According to HSE06-D3(BJ)//r²SCAN+rVV10, tetrakis(tert-butoxo)hafnium adsorbed on a full inhibitor layer of butylphosphonic acid (bound by BuPO3H2 + OH* → PC4H10O3* + H2O; 3.4 per nm²), less one molecule per cell, on a-SiO₂ with a surface OH coverage of 4.1 per nm² (1.45 nm² surface unit cell) (remark: not checked against measurements; one patch of a glass that a learned potential made; the slab has a lower form) has a molecular adsorption energy (negative if bound) of -1.07 eV.

At the rev-vdW-DF2 level, substitutional N at the Si site 3.3 Å below the Ni/Si-terminated NiSi(010) surface (b < a < c setting) shows a height of N above the clean surface's top atoms of -3.42 Å, a displacement of N from the lattice site of 0.76 Å, a distance from N to the nearest Si of 1.89 Å, a distance from N to the nearest Ni of 1.96 Å, a Bader charge of N of -1.55 e and a largest displacement of a host atom of 0.41 Å.

At the HSE06 (partly with r²SCAN force constants) + T-matrix and Boltzmann transport level, the Zn_{Be} defect in wurtzite BeO (q = -2, defect density 1×10²⁰ cm⁻³, without phonon-carrier scattering, orientational average) (remark: the same calculation in r2SCAN missed its lab check on dopants that give free carriers; the defect's scattering is probably a little low) shows a lattice thermal conductivity at 300 K (with only the defect's force-constant change) of 134 W/(m K).

According to PBEsol on r²SCAN+rVV10 geometries, a free-standing (011) film of 5 cation layers cut from polar orthorhombic (Pmn21) HfO2 (indexed on a 3.4 × 5.1 × 3.8 Å cell, in-plane lattice relaxed, with areas as cut, bare, faces named by its polarization as cut) (remark: not checked against measurements) has an energy of the crystal that it was cut from relative to the bulk monoclinic (P21/c) phase of 115.1 meV per cation.

According to HSE06 on r²SCAN geometries, an O atom (bonded to 5 In; to 4 In without the defect; 2.43 Å from the defect) at an O vacancy (charge +2; the missing O was bonded to 3 In; nearest metals In at 1.7 Å, In at 2.3 Å, In at 2.4 Å, In at 3.1 Å and In at 3.3 Å) in amorphous In-Ga-Zn oxide (In:Ga:Zn = 10:1:1) (remark: such values missed their lab check; a learned potential made the glass; includes a lasting rearrangement of the glass) has a quadrupole coupling C_Q of ¹⁷O of -1.53 MHz.

According to rev-vdW-DF2, the reaction of adsorbed NH₃ with adsorbed Cl to give adsorbed NH₂ and HCl on silicon-terminated IrSi(011) (lattice constants b < a < c) (remark: not checked against measurements) has a reaction energy (each species adsorbed separately) of 1.37 eV.

According to HSE06, the Coᵢ defect in zinc-blende CdS (remark: a lower state may be missing; less sure for a partly filled d or f shell; this method missed its lab check) has a transition level above valence band (+2/+1) of 1.45 eV and a transition level below conduction band (+2/+1) of 0.65 eV.

At the r2SCAN level, an O atom (bonded to 1 In and 3 Zn; 3.04 Å from the defect) at an O vacancy holding one H (charge +1; as H on metal; the missing O was bonded to 1 Ga and 3 Zn; nearest metals Zn at 1.8 Å, Zn at 1.9 Å, Zn at 2.6 Å, Ga at 3.0 Å and In at 3.4 Å) in amorphous-phase InGaZnO₄ (remark: such values missed their lab check; a learned potential made the glass) shows a quadrupole coupling C_Q of ¹⁷O of -2.02 MHz and a field-gradient asymmetry η of 0.40.

At the r²SCAN-D4//PBE0-D3(BJ) level, the gas-phase reaction Hf(MeCp)2Me(OMe) + HF → Hf(MeCp)MeF(OMe) + MeCpH (remark: not checked against measurements) shows a reaction enthalpy at 298 K of -57.0 kJ/mol.

At the ωB97M-V//ωB97X-D3(BJ) level, the ionizing collision of an electron with a free CrO₂I₂ molecule producing CrO₂I + I⁺ + 2e (remark: not checked against measurements; unsure, as CCSD(T) disagrees; the double hybrid and the other functionals disagree; includes a large, rough spin-orbit shift) shows a thermochemical threshold energy at 0 K of 11.80 eV.

At the r2SCAN level, an In atom (bonded to 5 O; 2.05 Å from the defect) at an O vacancy (charge 0; the missing O was bonded to 4 In; nearest metals In at 1.9 Å, In at 2.1 Å, In at 2.3 Å, In at 3.0 Å and Ga at 3.2 Å) in amorphous In-Ga oxide (In:Ga = 3:1) (remark: not checked against measurements; a learned potential made the glass; it may ionize in a larger cell; with the core hole its sign may differ) shows an initial-state In 1s binding-energy shift (relative to its element's mean in the defect-free film) of -0.05 eV and an initial-state In 1s binding-energy shift (relative to the same atom without the defect) of -0.29 eV.

According to r²SCAN+rVV10, one Xe atom in hydrogenated amorphous silicon nitride (a-SiN:H, 20 at.% H, Si₄₄N₆₂H₂₆ supercell) (site of lowest insertion energy in one supercell, nearest atom of the unperturbed glass 2.17 Å from its center, tightest contact Xe–H 2.53 Å, thermal motion neglected) (remark: the glass is a bond-switching model) has a harmonic wavenumber of the guest with the glass held still (highest mode) of 120 cm-1, a harmonic wavenumber of the guest with the glass held still (2nd highest mode) of 90 cm-1 and a harmonic wavenumber of the guest with the glass held still (3rd highest mode) of 50 cm-1.

At the B2GP-PLYP-D3(BJ)//ωB97X-D3(BJ) level, the gas-phase ion-pair formation e⁻ + AsH2(iPr) → AsH(iPr)⁺ (rearranged) + H⁻ + e⁻ (remark: not checked against measurements) shows a thermochemical threshold energy at 0 K of 10.28 eV.

According to CCSD(T)//ωB97X-D3(BJ), the dissociative attachment process e + FeH(CO)₂ → H + Fe(CO)₂⁻ in the gas phase (remark: not checked against measurements; a ground state's spin is unsure) has a thermochemical threshold energy at 0 K of 1.38 eV.

At the PBE0-D3(BJ)//ωB97X-D3(BJ) level, the gas-phase dissociative electron attachment e⁻ + HfMeF → HfMe + F⁻ (remark: not checked against measurements; the spin-orbit correction may lower a closed shell slightly too much) shows a thermochemical threshold energy at 0 K of 3.46 eV.

According to ωB97M-V/C-PCM//B3LYP-D4, aqueous Ge-Si oxidation by CH3CO3H (SiGe cluster model: Ge(GeH₃)₂(OH)-SiH₃) (microsolvated by 3 additional H2O, c(etchant) = 1 mol/L, oxidation in multiple steps) (remark: this method missed its lab check; the change with temperature is unreliable; the vibrations don't confirm a saddle; ωB97M-V's barriers for Ge and SiGe are far above those from measured etch rates) has a log10 of the Eyring rate per bond in s⁻¹ (80 °C, 1 mol/L of etchant) of -0.5.

At the r2SCAN level, an In atom (neighbours O at 2.11, 2.14, 2.20 and 2.28 Å; H at 1.80 Å; nearest metal Zn at 3.19 Å; 1.76 Å from the defect) at an O vacancy holding one H (charge +1; as H on metal; the missing O was bonded to 1 In, 1 Ga and 1 Zn; nearest metals In at 1.8 Å, Zn at 2.5 Å, Ga at 2.6 Å, In at 3.2 Å and Zn at 3.4 Å) in amorphous In-Ga-Zn oxide (In:Ga:Zn = 1:1:4) (remark: such values missed their lab check, which had only other elements; a learned potential made the glass) shows a quadrupole coupling C_Q of ¹¹⁵In of -222 MHz and a field-gradient asymmetry η of 0.49.

At the r²SCAN+rVV10 level, a free-standing (001) film of 6 cation layers cut from tetragonal (P42/nmc) ZrO2 (indexed on a 3.6 × 3.6 × 5.2 Å cell, with 2 NH3 taken up on each face per 26 Å² cell) (remark: not checked against measurements; it may have no barrier to the lower form; only metastable) shows a mean bond length in cation layer 1 (counted from the surface, mean of both faces) of 2.088 Å, a mean bond length in cation layer 2 (counted from the surface, mean of both faces) of 2.105 Å and a mean bond length in cation layer 3 (counted from the surface, mean of both faces) of 2.132 Å.

According to ωB97M-V/C-PCM//B3LYP-D4, the aqueous-phase reaction Ge(GeH₃)(SiH₃)(OH)-GeH₃ + HF₂⁻ (Ge–Ge cleavage, SiGe cluster model) (3 more waters included explicitly, 1 mol dm⁻³ etchant, proceeds directly with no adduct) (remark: this method missed its lab check; no saddle was found, so a constrained structure stands in for it) has a Gibbs energy of the first transition state relative to the separated reactants (Ge-F forms and Ge-Ge breaks, 25 °C) of 122.8 kJ/mol.

According to rev-vdW-DF2, the reaction CH3C* + O* → CH2C* + OH* on Mo(110) (remark: not checked against measurements) has a reaction energy (each species adsorbed separately) of 0.98 eV.

According to PBE0-D3(BJ)//ωB97X-D3(BJ), the gas-phase electron-impact dissociative ionization e + CoH(CO)₃ → CoH(CO)₂⁺ + CO + 2e (remark: not checked against measurements) has a thermochemical threshold energy at 0 K of 9.03 eV.

According to PBEsol on r²SCAN geometries, Co diffusion via vacancies in hexagonal NbB₂ (space group P6/mmm) (occupying the Nb lattice site, associated with a missing Nb atom) (remark: not checked against measurements; an upper bound; a lower path may be missing; activation energies built on it missed their lab check) has a migration barrier (within the (001) plane) of 4.97 eV, a upper bound on the migration barrier (in all three dimensions) of 6.91 eV and a top of the highest hop in which the guest moves (above the lowest guest-vacancy pair) of 1.41 eV.

At the r2SCAN level, wurtzite AlN containing 16.7 at.% boron relative to total cations ((0001) thin film under -3% biaxial strain, one quasirandom Al₄₀B₈N₄₈ supercell) (remark: not checked against measurements) shows a static permittivity perpendicular to c (at fixed strain) of 7.89 and a static permittivity along c (at fixed strain) of 11.01.

At the scalar-relativistic r²SCAN level, an isolated neutral B–V atom pair (spin treatment: unrestricted, state: lowest found) shows an expectation value of S² (0.8 Å apart) of 1.00, an expectation value of S² (0.9 Å apart) of 2.02, an expectation value of S² (1 Å apart) of 2.02, an expectation value of S² (1.1 Å apart) of 2.02, an expectation value of S² (1.2 Å apart) of 2.02 and an expectation value of S² (1.3 Å apart) of 2.02.